Computed values

formula, case, functional, remark, result
a-InGaZnO (In:Ga:Zn = 1:3:6), "O atom (bonded to 2 Ga and 1 Zn; 3.67 Å from the defect) at interstitial H (charge -1; as a hydroxyl; nearest metals Zn at 2.3 Å, Zn at 2.4 Å, Ga at 2.6 Å, Zn at 2.6 Å and In at 3.0 Å)", LAK on r2SCAN geometries, "such values missed their lab check; a learned potential made the glass; metals trap two of the electrons, and in HSE06 such forms are almost never as stable as charge +1; includes a lasting rearrangement of the glass", nuclear quadrupole coupling constant C_Q of ¹⁷O 4.82 MHz
zinc-blende gallium monoarsenide, "Tiᵢ, charge +1, spin 3/2, about Td symmetry, nucleus: As with 4 Ga at 2.46 to 2.53 Å and 1 Ti at 2.85 Å, 2.85 Å from the atom with the most spin, mean of 6 alike", hybrid DFT (HSE06), the isotropic part lacks core polarization; in a test radical the isotropic part was over 25% off the all-electron value, "Fermi contact hyperfine constant of ⁷⁵As -3.30 MHz; b(⁷⁵As) (anisotropic hf term, A∥ = a + 2b) 8.59 MHz"